Simulation summary

crystal, space group, system, functional, remark, result
CrNbO4, I41md, at 300 K, r2SCAN+U, -, phonon frequency at 50% of cumulative κ_lat (grain size 100 nm) 136 cm-1; phonon frequency at 90% of cumulative κ_lat (grain size 100 nm) 294 cm-1
orthorhombic CdSO4, Cmcm, holes in the valence band, r2SCAN + spin-orbit coupling, -, peak thermoelectric power factor per relaxation time at 300 K for a thermopower magnitude of 100 μV/K or more 11 ×10¹⁰ W/(m K² s)
AgNbO3, Cmcm, electrons, HSE06 + spin-orbit coupling, -, peak thermoelectric power factor per relaxation time at 300 K for a thermopower magnitude of 100 μV/K or more 21 ×10¹⁰ W/(m K² s)
triclinic MnIn2SeS3, P1, -, r2SCAN+rVV10, without LO-TO splitting, maximum zone-center phonon frequency (no LO-TO splitting) 321 cm-1